Calculated properties

compound & symmetry & case & method & remark & eQV_zz/h at the ¹⁷O nucleus [MHz] & N↑ − N↓ in the atom's Voronoi cell [electrons] \\
\hline
sapphire (aluminum(III) oxide) & - & $\mathrm{N_{O}}$-$\mathrm{Zn_{Al}}$ complex, charge 0, spin 1, about C1 symmetry, nucleus: O with 3 Al at 1.83 to 1.93 Å and 1 Zn at 2.14 Å, 2.68 Å from the atom with the most spin & r2SCAN on HSE06 geometries & - & 1.98 & 0.079 \\
monoclinic hafnium(IV) oxide & P2$_{1}$/c & point defect $\mathrm{Te_{O}}$, charge +1, spin 1/2, on the O site with 3 Hf at a mean 2.08 Å, about C1 symmetry, nucleus: O with 3 Hf at 2.05 to 2.16 Å, 3.18 Å from the atom with the most spin & r2SCAN on HSE06 geometries & this charge is never the stable one & -0.81 & 0.033 \\